| Formula | Space group | Case | Theory | Independent-particle refractive index in the long-wavelength limit | Long-wavelength birefringence in the independent-particle approximation |
|---|---|---|---|---|---|
| strontium magnesium tungstate (Sr2MgWO6) | I4/m | gap: HSE06, wavelength: 589, thickness: 500 | r²SCAN with independent particles and HSE06's gap, at long wavelengths | 2.04 | 0.007 |
| In1 S4 Sb1 | P2/m | gap: HSE06, wavelength: 589, thickness: 500 | r²SCAN with independent particles and HSE06's gap, at long wavelengths | 2.61 | 0.155 |